DFT results

| Compound | Symmetry | System | Functional | Remark | Result |
|---|---|---|---|---|---|
| La2SbTe3 | P4/nmm | neutral antisite antimony on the tellurium sublattice (site 2 of 3), 24 atoms per supercell, pure elements as reference | DFT-PBEsol | doubtful | E_form 1.53 eV |
| H2FePO5 | C2/c | nitrogen replacing oxygen (next to 2 H), 10% N substitution | DFT-HSE06 | not the ground state | calculated largest spacing between adjacent energy levels near the Fermi level 1.342 eV; calculated HOMO-LUMO energy gap ΔEHL 1.342 eV; total spin moment ms of the cell 9 μB; maximum local spin moment 4.058 μB |
| NbRuCo | P6_3/mmc | (11-20)-oriented surface, thickness t = 8.4 Å | MACE-MPA-0 (machine-learned potential) | - | E_surf 2.30 J/m2 |
| ordered SnSe0.25Te0.75 | P2/c | neutral antisite tellurium on the selenium sublattice, 32 atoms per supercell, pure elements as reference | DFT (LDA) | doubtful: it includes the strain energy of another functional's geometry | E_form 0.10 eV |
| ordered LaGa0.5Al3.5 | P4mm | neutral gallium interstitial, 30 atoms/cell | DFT-HSE06 | - | DOS within ~0.4 eV of EF 0.398 states/eV per atom |
| K2HOBr | P2_1/m | (010)-oriented surface, thickness t = 6.3 Å | DFT (LDA) | - | calculated Eg (direct) 2.859 eV |
| Sr2Pd6BSi | R-3m | - | DFT-r2SCAN | - | DOS within ~0.4 eV of EF 0.386 states/eV per atom |
| AgTaN2 | I-42d | - | DFT-HSE06 | - | calculated band gap Eg 1.80 eV |
| K2AcBiSe4 | P2/m | neutral Bi vacancy, 32-atom cell | DFT-HSE06 | doubtful: the k-mesh, or the interpolation on it, may be too coarse | calculated HOMO-LUMO energy gap ΔEHL 0.044 eV; total spin moment ms of the cell 1 μB; maximum local spin moment 0.246 μB |
| Mg5GaSn | P4/mmm | Al substituting for Ga, 1 in 8 | DFT (LDA) | doubtful: it includes the strain energy of another functional's geometry | substitutional energy 0.72 eV |
| Li2MnBr5 | Cm | - | r²SCAN+rVV10 | - | maximum local spin moment 3.853 μB |
| Ga4N2PAs | Pm | neutral antisite gallium on the arsenic sublattice, 32 atoms/cell | DFT-HSE06 | - | DOS within ~0.4 eV of EF 0.068 states/eV per atom |
| Rh4Co | R-3m | - | DFT-PBEsol | without LO-TO splitting | maximum zone-center phonon frequency (no LO-TO splitting) 274 cm⁻¹ |
| trilithium niobate (Li3NbO4) | I-43m | zinc replacing lithium, 1/12 substitution | DFT-r2SCAN | - | total spin moment ms of the cell 1 μB; maximum local spin moment 0.331 μB |
| LuAlLa6O2 | Pmma | - | MACE-MPA-0 (machine-learned potential) | - | E_form -1.29 eV atom⁻¹ |
| ordered Mg0.5Zn0.5Sc | P4mm | (110)-oriented surface, thickness t = 11.1 Å | r²SCAN-L | doubtful: it includes the strain energy of another functional's geometry | E_surf 1.07 J/m2 |
| Bi2OS2 | Cmme | phosphorus replacing sulfur (4-fold site), 1/12 substitution | rVV10 | doubtful | total spin moment ms of the cell 0.500 μB; maximum local spin moment 0.195 μB |
| Ru3Ir2NiAl2 | - | slab model of the (110) surface, about 8 Å thick, orientation given in the ordered crystal's axes, with copper in place of the outermost aluminum | HSE03 | - | DOS within ~0.2 eV of EF 0.740 states/eV per atom |
| Ag4Al3 | I4mm | tin replacing aluminum (site 3 of 3), 1/15 substitution | MACE-MPA-0 (machine-learned potential) | - | substitutional energy 0.58 eV |
| HfSn3S7Se | R3m | - | DFT-r2SCAN | - | lattice parameter a 7.461 Å; lattice parameter c 18.01 Å |
| CrPdAs | Pnma | (001)-oriented surface, thickness t = 3.8 Å | DFT-HSE06 | - | workfunction 4.40 eV |
| LiC12 | P6/mmm | - | DFT (LDA) | doubtful: it includes the strain energy of another functional's geometry | E_form -0.02 eV atom⁻¹ |
| TaNbMo2C2 | P3m1 | neutral vacant molybdenum site (site 2 of 2), 24 atoms/cell | DFT-PBEsol | - | DOS within ~0.4 eV of EF 0.436 states/eV per atom |
| Fe2CoNi3 | P-3m1 | (11-20)-oriented surface, thickness t = 7.4 Å | DFT-HSE06 | doubtful: it includes the strain energy of another functional's geometry | E_surf 1.56 J/m2 |